Computed values

compound & case & method & remark & vertical emission energy for radiative capture of a hole by the defect in charge state +1 [eV] & vertical photoionisation energy for hole release from charge state +2 [eV] \\
\hline
m-HfO₂ & V_O–Nb_Hf complex, on the O site with 3 Hf neighbours at a mean 2.08 Å, net spin 1 μB at charge +2 and 0 μB at charge +1 & DD-r2SCAN & a lower electronic state was found; the host also self-traps holes; such values missed their lab check & 2.98 & 5.09 \\